First-principles data

According to r2SCAN+rVV10, the band of the O-H stretch of OH bonded to Ru and Si (one mode per cell) at the reacting site before the step O-Ru(C5H5)* + HCOOH → O-Ru(O2CH)* + CpH (earlier: RuCp2 binds at O-H and loses Cp as CpH) on α-cristobalite SiO2(101) with 4.9 single silanols per nm² (1.6 nm² cell) (remark: such values missed their lab check in r2SCAN+rVV10) has a harmonic frequency of 3787 cm^-1, an anharmonic frequency (Morse estimate) of 3602 cm^-1 and a harmonic wavenumber ν̃ of the deuterated analogue (D instead of H) of 2756 cm^-1.
At the r2SCAN+rVV10 level, the band of the umbrella of GeH3 bonded to Si (2 modes per cell) at the reacting site after the step Ge2H6(g) → GeH3* + GeH3* (at two neighbouring top atoms (bare Si and bare Si)) on H/Si(111) (H-capped everywhere but the reacting site) (in-plane cell area of 1.2 nm²) (remark: the product may have lower forms) shows an ω_harm (intensity-weighted mean) of 781 cm^-1 and a harmonic wavenumber ν̃ of the deuterated analogue (D instead of H) of 561 cm^-1.
According to r2SCAN+rVV10, the band of the antisymmetric Mo-O stretch of O bonded to Hf and Mo (one mode per cell) at the reacting site after the step O-MoO2Cl* + H2O → O-MoO2(OH)* + HCl (earlier: MoO2Cl2 binds at O-H and loses Cl as HCl) on hydroxylated monoclinic HfO2(-111), with 2.3 terminal OH and 2.3 bridging OH per nm² (1.3 nm² cell) (remark: such values missed their lab check in r2SCAN+rVV10; the product may have lower forms) has a harmonic frequency of 796 cm^-1 and a harmonic wavenumber ν̃ of the deuterated analogue (D instead of H) of 796 cm^-1.
At the PBEsol at r2SCAN's lattice level, a defect pair of substitutional nitrogen on the oxygen site and substitutional carbon on the oxygen site in α-aluminum(III) oxide (charge +2, C1 symmetry, local vibrational mode: the highest of 2, shared by the defect's C and N) (remark: its lab check passed, but had no case like this) shows a harmonic vibrational frequency of 1127 cm^-1.
At the r2SCAN+rVV10 level, the band of the Si-O stretch of OH bonded to Si (2 modes per cell) at the reacting site after the step O-H* + MoO2Cl2 → O-MoO2Cl* + HCl on Si0.5Ge0.5(100) with OH on the Si atom and H on the Ge atom of every dimer, alternating sides along the row (in-plane cell area of 1.2 nm²) (remark: one random arrangement of the alloy; the product may have lower forms) shows an ω_harm (intensity-weighted mean) of 833 cm^-1 and a harmonic wavenumber ν̃ of the deuterated analogue (D instead of H) of 852 cm^-1.
At the rev-vdW-DF2 level, the band of the Si-N stretch of NH2 bonded to Hf and Si (mixed with the wag of NH2 bonded to Si; 2 modes per cell) at the reacting site after the step N-H* + Hf(NMe2)4 → N-Hf(NMe2)3* + HNMe2 on β-Si3N4(10-10) surface terminated with 4.5 NH2 and 4.5 NH per nm² (in-plane cell area of 1.3 nm²) (remark: such values missed their lab check in r2SCAN+rVV10; the product may have lower forms) shows an ω_harm (intensity-weighted mean) of 738 cm^-1.
At the rev-vdW-DF2 level, the band of the Hf-Cl stretch of Cl bonded to Hf (the lower in wavenumber of 2 such; one mode per cell) at the reacting site before the step O-H* + O-HfCl3* → (O)2HfCl2* + HCl (earlier: HfCl4 binds at O-H and loses Cl as HCl) on amorphous InGaZnO4 surface with 6.9 OH groups per nm² (in-plane cell area of 1.2 nm²) (remark: such values missed their lab check in r2SCAN+rVV10; one small patch, and a learned potential made the glass; less sure, as it couples to atoms that were held) shows a harmonic frequency of 309 cm^-1.
At the HSE06 at r2SCAN's lattice level, In on Ga's site next to interstitial Be in wurtzite GaN (P63mc) (charge +2, Cs symmetry, local vibrational mode: the 3rd highest of 5, in a phonon gap) (remark: its lab check passed, but had no case like this) shows a harmonic vibrational frequency of 487 cm^-1.
According to DFT (r2SCAN), a defect pair of substitutional phosphorus on the selenium site and substitutional oxygen on the selenium site in 2H-tungsten(IV) selenide (2H polytype, at the measured lattice, charge 0, C1 symmetry, local vibrational mode: the 6th highest of 7, mainly a stretch of W-P) has a harmonic vibrational frequency of 347 cm^-1.
According to r2SCAN+rVV10, the band of the antisymmetric Mo-Cl stretch of Cl bonded to Cu and Mo (one mode per cell) at the reacting site after the step MoO2Cl2 → MoOCl2* + O* on adsorbate-free Cu(111) (in-plane cell area of 0.9 nm²) (remark: such values missed their lab check in r2SCAN+rVV10; the product may have lower forms) has a harmonic frequency of 366 cm^-1.
According to DFT-PBEsol, the band of the Ni-C stretch of C bonded to Ni and O (one mode per cell) at the reacting site after the step Ni(CO)4 → Ni(CO)3* + CO* on adsorbate-free Ru(0001) (in-plane cell area of 1.0 nm²) (remark: such values missed their lab check in r2SCAN+rVV10; the product may have lower forms) has a harmonic frequency of 507 cm^-1.
At the rev-vdW-DF2 level, the band of the bend of CH bonded to two C and Ir (the 3rd highest in wavenumber of 6 such; one mode per cell) at the reacting site after the step Pt(MeCp)Me3 → Pt(MeCp)Me2* + Me* on adsorbate-free Ir(111) (in-plane cell area of 1.0 nm²) (remark: such values missed their lab check in r2SCAN+rVV10; other bonds also changed, which the equation doesn't show; the product may have lower forms) shows a harmonic frequency of 1143 cm^-1.
According to RPBE at r2SCAN's lattice, Si on La's site next to Zr on La's site in hexagonal La2O3 (P-3m1) (charge +2, C1 but nearly Cs symmetry, local vibrational mode: the 2nd highest of 4 found about its light atoms) (remark: its lab check passed, but had no case like this) has a harmonic vibrational frequency of 805 cm^-1.
At the RPBE at r2SCAN's lattice level, a defect pair of substitutional silicon on the yttrium site and substitutional nitrogen on the oxygen site in cubic yttrium sesquioxide (Ia-3) (charge -2, C1 symmetry, local vibrational mode: the 2nd highest of 3, mainly a stretch of O-Si) (remark: its lab check passed, but had no case like this) shows a harmonic vibrational frequency of 687 cm^-1.
According to RPBE at r2SCAN's lattice, a defect pair of substitutional magnesium on the zinc site and substitutional aluminum on the zinc site in zinc monoxide (charge +1, Cs symmetry, local vibrational mode: the highest of 9) (remark: its lab check passed, but had no case like this) has a harmonic vibrational frequency of 699 cm^-1.
At the HSE06 at r2SCAN's lattice level, Mg on Ti's site next to N on O's site in anatase TiO2 (I41/amd) (charge 0, C1 symmetry, local vibrational mode: the only one, mainly a stretch of O-N) (remark: its lab check passed, but had no case like this) shows a harmonic vibrational frequency of 1124 cm^-1.
According to PBEsol at r2SCAN's lattice, a defect pair of substitutional phosphorus on the silicon site and substitutional nitrogen on the oxygen site in tetragonal zirconium(IV) silicate (I41/amd) (charge 0, Cs symmetry, local vibrational mode: the 2nd highest of 2, in a phonon gap) (remark: its lab check passed, but had no case like this; may lie within the host's longitudinal optical band) has a harmonic vibrational frequency of 674 cm^-1.
At the rev-vdW-DF2 level, the band of the in-plane vibration of H bonded to three Mo (mixed with the up-and-down vibration of H bonded to three Mo; 2 modes per cell) at the reacting site after the step BH3 → BH2* + H* on bare Mo(110) (1.1 nm² cell) (remark: such values missed their lab check in r2SCAN+rVV10; the product may have lower forms) shows an ω_harm (intensity-weighted mean) of 781 cm^-1.
According to DFT (r2SCAN), a defect pair of a hydrogen interstitial defect and a phosphorus-on-indium antisite defect in indium monophosphide (charge +1, C3v symmetry, local vibrational mode: the 4th highest of 9 found about its light atoms) (remark: further local modes may be missing) has a harmonic vibrational frequency of 372 cm^-1.